Simulation summary

When intermetallic LaPtCu$_4$ in F$\bar{4}$3m is calculated with DFT (r2SCAN), the net spin moment is 0.00 μB/atom.

We ran r2SCAN+U on sodium vanadium oxide (NaV$_4$O$_8$) in P$\bar{1}$ (remark: the magnetic order is undecided) and found that its net spin moment is 0.38 μB/atom.

When manganese cobalt germanide (Mn$_3$Co$_2$Ge$_5$) in P2$_1$2$_1$2$_1$ is calculated with DFT (r2SCAN), the net spin moment is 0.00 μB/atom.

We ran DFT (r2SCAN) on SrScCoRuAg in Pmc2$_1$ and found that its net spin moment is 0.00 μB/atom.

When Sr2Al2HfO7 in P-421m is calculated with DFT (r2SCAN), the net spin moment is 0.00 μB/atom.

We ran r2SCAN+rVV10 on NiSi$_2$Se$_5$F in C2/m and found that its net spin moment is 0.00 μB/atom.

We ran r2SCAN+U on LaCuTc2O6 in P42/nmc and found that its net spin moment is 0.00 μB/atom.

We ran r2SCAN+rVV10 on BiIr₂O₇ in P4₁22, No. 91 (remark: the magnetic order is undecided) and found that its net spin moment is 0.05 μB/atom.